Pr2MgNiO6 in P21/m was studied in r2SCAN, harmonic, where its ω_max (r2SCAN) equals 733 cm^-1, its DFT (r2SCAN) frequency of the lowest-lying period-doubling lattice mode (imaginary taken as negative) equals 53 cm^-1, its upper-to-lower edge frequency ratio of the lowest phonon band gap (r2SCAN, 1 if no gap) equals 1.02, its RMS displacement of Ni along one axis at 0 K (r2SCAN) equals 0.0331 Å, its nickel phonon band centre ω_av (r2SCAN) equals 344 cm^-1 and its nickel mean force constant ⟨F⟩ calculated with r2SCAN equals 500 N/m.